First-principles data

At the PBEsol+DMFT level, TiGa₂ (space group Cmmm) (-2.4% strain applied along the [010] axis) shows a maximum long-time d-shell magnetic moment in the paramagnetic phase of 0.116 Bohr magnetons, a largest unscreened (instantaneous) d-shell local moment of 1.632 Bohr magnetons and a quasiparticle mass enhancement of 1.144.

At the PBEsol+DMFT level, V₄PbC₂As (space group P6̄m2) (keeping the V₄GaC₂As lattice) shows a maximum long-time d-shell magnetic moment in the paramagnetic phase of 0.213 Bohr magnetons, a largest unscreened (instantaneous) d-shell local moment of 1.810 Bohr magnetons and a quasiparticle mass enhancement of 1.218.

At the PBEsol+DMFT level, VNi₂Si₃ (space group Fmmm) shows a maximum long-time d-shell magnetic moment in the paramagnetic phase of 0.737 Bohr magnetons, a largest unscreened (instantaneous) d-shell local moment of 2.037 Bohr magnetons and a quasiparticle mass enhancement of 1.614.

At the PBEsol+DMFT level, Pb₂RuTaO₆ (space group P4/mmm) (at 5 GPa) shows a maximum long-time d-shell magnetic moment in the paramagnetic phase of 0.505 Bohr magnetons, a largest unscreened (instantaneous) d-shell local moment of 1.344 Bohr magnetons and a quasiparticle mass enhancement of 1.746.

At the PBEsol+DMFT level, MAX-phase Ti₂GaC shows a maximum long-time d-shell magnetic moment in the paramagnetic phase of 0.063 Bohr magnetons, a largest unscreened (instantaneous) d-shell local moment of 1.548 Bohr magnetons and a quasiparticle mass enhancement of 1.105.

At the PBEsol+DMFT level, ordered W₀.₂₅Mo₀.₇₅SSe₀.₅Te₀.₅ (space group P3m1) (P3m1 chemical order, 4% hetero-pairs) shows a maximum long-time d-shell magnetic moment in the paramagnetic phase of 0.087 Bohr magnetons, a largest unscreened (instantaneous) d-shell local moment of 1.760 Bohr magnetons and a quasiparticle mass enhancement of 1.030.

At the PBEsol+DMFT level, Fe₃Ni₇ (space group C2/m) shows a maximum long-time d-shell magnetic moment in the paramagnetic phase of 2.544 Bohr magnetons and a largest unscreened (instantaneous) d-shell local moment of 2.760 Bohr magnetons.

At the PBEsol+DMFT level, CoNi2Ga3 (space group P4/mmm) shows a maximum long-time d-shell magnetic moment in the paramagnetic phase of 0.227 Bohr magnetons, a largest unscreened (instantaneous) d-shell local moment of 1.385 Bohr magnetons and a quasiparticle mass enhancement of 1.309.

At the PBEsol+DMFT level, D022 VPt₃ (biaxially strained by -2.4% in the (001) plane) shows a maximum long-time d-shell magnetic moment in the paramagnetic phase of 0.579 Bohr magnetons, a largest unscreened (instantaneous) d-shell local moment of 1.943 Bohr magnetons and a quasiparticle mass enhancement of 1.377.

At the PBEsol+DMFT level, VCd3 (space group Pm-3m) shows a maximum long-time d-shell magnetic moment in the paramagnetic phase of 3.862 Bohr magnetons and a largest unscreened (instantaneous) d-shell local moment of 4.005 Bohr magnetons.

At the PBEsol+DMFT level, BaMnSb₂O₈ (space group C2/m) shows a maximum long-time d-shell magnetic moment in the paramagnetic phase of 2.944 Bohr magnetons and a largest unscreened (instantaneous) d-shell local moment of 3.143 Bohr magnetons.

At the PBEsol+DMFT level, Na₃Mn₂BiO₆ (space group C2/m) (at 15 GPa) shows a maximum long-time d-shell magnetic moment in the paramagnetic phase of 3.879 Bohr magnetons and a largest unscreened (instantaneous) d-shell local moment of 3.952 Bohr magnetons.

At the PBEsol+DMFT level, Ni8Mg (space group I4/mmm) shows a maximum long-time d-shell magnetic moment in the paramagnetic phase of 0.280 Bohr magnetons, a largest unscreened (instantaneous) d-shell local moment of 1.019 Bohr magnetons and a quasiparticle mass enhancement of 2.203.

According to PBEsol+DMFT, Ni₂BiSbO₈ (space group Immm) (keeping the Fe₂BiSbO₈ lattice) has a maximum long-time d-shell magnetic moment in the paramagnetic phase of 0.669 Bohr magnetons, a largest unscreened (instantaneous) d-shell local moment of 1.373 Bohr magnetons and a quasiparticle mass enhancement of 2.339.

According to PBEsol+DMFT, Co₄PtNi₄ (space group I4/mmm) (+1.2% strain applied along the [100] axis) has a maximum long-time d-shell magnetic moment in the paramagnetic phase of 1.107 Bohr magnetons, a largest unscreened (instantaneous) d-shell local moment of 1.714 Bohr magnetons and a quasiparticle mass enhancement of 2.571.

According to PBEsol+DMFT, Ti₄MnAg₃ (space group P4/mmm) has a maximum long-time d-shell magnetic moment in the paramagnetic phase of 0.623 Bohr magnetons, a largest unscreened (instantaneous) d-shell local moment of 1.807 Bohr magnetons and a quasiparticle mass enhancement of 1.484.

At the PBEsol+DMFT level, TaNb₆WC₄ (space group P3m1) shows a maximum long-time d-shell magnetic moment in the paramagnetic phase of 0.053 Bohr magnetons, a largest unscreened (instantaneous) d-shell local moment of 1.686 Bohr magnetons and a quasiparticle mass enhancement of 1.061.

According to PBEsol+DMFT, Ni₂Fe (space group P2/m) ([010]–[001] shear strain: +1.8%) has a maximum long-time d-shell magnetic moment in the paramagnetic phase of 2.214 Bohr magnetons and a largest unscreened (instantaneous) d-shell local moment of 2.570 Bohr magnetons.

At the PBEsol+DMFT level, Cs₂RuI₆ (space group Fm3̄m) shows a maximum long-time d-shell magnetic moment in the paramagnetic phase of 1.833 Bohr magnetons and a largest unscreened (instantaneous) d-shell local moment of 2.195 Bohr magnetons.

According to PBEsol+DMFT, Fe₃Pt (space group P4/mmm) has a maximum long-time d-shell magnetic moment in the paramagnetic phase of 2.319 Bohr magnetons and a largest unscreened (instantaneous) d-shell local moment of 2.639 Bohr magnetons.

According to PBEsol+DMFT, InCr₄NiSe₈ (space group F4̄3m) (ε = +2.25% along [001], all other strain components zero) has a maximum long-time d-shell magnetic moment in the paramagnetic phase of 3.276 Bohr magnetons and a largest unscreened (instantaneous) d-shell local moment of 3.486 Bohr magnetons.

At the PBEsol+DMFT level, WPt2Co (space group Cmcm) (at 4 GPa) shows a maximum long-time d-shell magnetic moment in the paramagnetic phase of 0.379 Bohr magnetons, a largest unscreened (instantaneous) d-shell local moment of 1.494 Bohr magnetons and a quasiparticle mass enhancement of 1.345.

At the PBEsol+DMFT level, Fe₇Co₂ (space group P3̄m1) (biaxially strained by +0.5% in the (0001) plane) shows a maximum long-time d-shell magnetic moment in the paramagnetic phase of 2.040 Bohr magnetons and a largest unscreened (instantaneous) d-shell local moment of 2.469 Bohr magnetons.

According to PBEsol+DMFT, La₃IrNi₂Pb₃ (space group P6̄2m) (biaxially strained by -1.5% in the (0001) plane) has a maximum long-time d-shell magnetic moment in the paramagnetic phase of 0.062 Bohr magnetons, a largest unscreened (instantaneous) d-shell local moment of 1.000 Bohr magnetons and a quasiparticle mass enhancement of 1.108.

According to PBEsol+DMFT, Al₄Fe₂IrRh (space group P4/mmm) has a maximum long-time d-shell magnetic moment in the paramagnetic phase of 0.504 Bohr magnetons, a largest unscreened (instantaneous) d-shell local moment of 1.675 Bohr magnetons and a quasiparticle mass enhancement of 1.495.

At the PBEsol+DMFT level, Ni₂Mo₃O₈ (space group P6₃mc) (-1% strain applied along the [0001] axis) (remark: doubtful: a label or description may not fit the structure that was computed) shows a maximum long-time d-shell magnetic moment in the paramagnetic phase of 1.870 Bohr magnetons and a largest unscreened (instantaneous) d-shell local moment of 1.919 Bohr magnetons.

At the PBEsol+DMFT level, Ti₅Al₄ (space group P6₃/mcm) shows a maximum long-time d-shell magnetic moment in the paramagnetic phase of 0.256 Bohr magnetons, a largest unscreened (instantaneous) d-shell local moment of 1.686 Bohr magnetons and a quasiparticle mass enhancement of 1.227.

According to PBEsol+DMFT, CrAl₃ (space group I4/mmm) has a maximum long-time d-shell magnetic moment in the paramagnetic phase of 1.510 Bohr magnetons and a largest unscreened (instantaneous) d-shell local moment of 2.383 Bohr magnetons.

According to PBEsol+DMFT, TaMoS₂Te₂ (space group P3m1) has a maximum long-time d-shell magnetic moment in the paramagnetic phase of 0.098 Bohr magnetons, a largest unscreened (instantaneous) d-shell local moment of 1.770 Bohr magnetons and a quasiparticle mass enhancement of 1.011.

At the PBEsol+DMFT level, PdCuSbSeS (space group Cmc2₁) shows a maximum long-time d-shell magnetic moment in the paramagnetic phase of 0.029 Bohr magnetons, a largest unscreened (instantaneous) d-shell local moment of 0.854 Bohr magnetons and a quasiparticle mass enhancement of 1.013.

According to PBEsol+DMFT, Pd₆CoAl₂ (space group Fmmm) has a maximum long-time d-shell magnetic moment in the paramagnetic phase of 1.854 Bohr magnetons and a largest unscreened (instantaneous) d-shell local moment of 1.960 Bohr magnetons.

According to PBEsol+DMFT, Mo₂Al₃ (space group I4/mmm) (biaxially strained by +1.2% in the (001) plane) has a maximum long-time d-shell magnetic moment in the paramagnetic phase of 0.060 Bohr magnetons, a largest unscreened (instantaneous) d-shell local moment of 1.740 Bohr magnetons and a quasiparticle mass enhancement of 1.098.